crystal  space group  case  method  absolute Seebeck coefficient S(T = 300 K) at doping level N = 1e+18 cm⁻³ [μV/K]  absolute Seebeck coefficient S(T = 300 K) at doping level N = 1e+19 cm⁻³ [μV/K]  absolute Seebeck coefficient S(T = 300 K) at doping level N = 1e+20 cm⁻³ [μV/K]  absolute Seebeck coefficient S(T = 300 K) at doping level N = 1e+21 cm⁻³ [μV/K]
Be2SeS  I-42d, no. 122  electrons as charge carriers  r2SCAN+SOC  -468  -274  -106  -26